With r2SCAN meta-GGA, we obtain for Ga3SiCP2N [#6] an average nearest-neighbor distance around N (CN = 4) of 1.994 angstrom and an average nearest-neighbor distance around P (CN = 4) of 2.301 angstrom.
Calculations on Th4PNAs2O2 [#6] with GGA-PBEsol yield an average nearest-neighbor distance around N (CN = 4) of 2.453 angstrom and an average nearest-neighbor distance around P (CN = 4) of 2.642 angstrom.
Calculations on Ga6Al2PNAs6 [Amm2] with r2SCAN meta-GGA yield an average nearest-neighbor distance around N (CN = 4) of 2.031 angstrom.